Simulation summary

With r2SCAN molecular dynamics, we obtain for a struck O lattice atom in IGZO (layered structure with Ga/Zn ordering, lattice parameters b < a < c, bonded to 1 Ga and 3 In, 182-atom cell, 0 K, knock-on direction roughly 3° off [010], 43° away from the nearest bond direction, path passing 0.2 Å from the O atom 3.3 Å ahead, one trajectory after a 15.7 eV recoil) (remark: may be off, as a trajectory didn't conserve energy well) a d<sub>min</sub>(In–In) reached in the cell of 3.10 angstrom, a closest approach between any indium atom and any oxygen atom in the cell of 1.68 angstrom, a closest approach between any indium atom and any zinc atom in the cell of 3.15 angstrom, a d<sub>min</sub>(O–O) reached in the cell of 1.34 angstrom, a closest approach between any oxygen atom and any zinc atom in the cell of 1.66 angstrom and a d<sub>min</sub>(Zn–Zn) reached in the cell of 2.71 angstrom.